According to DFT (r2SCAN), a nitrogen interstitial in titanium diboride [No. 191] (another low site, N next to 2 B, 1.10 Å from the nearest ideal B site) has a lowest of the three local vibrational mode energies of N (host atoms fixed) of 68 meV, an energy quantum of the second-highest of the three localised nitrogen vibrations with the host held fixed of 102 meV and a vibrational quantum hν of N in a rigid host (stiffest of three modes) of 108 meV.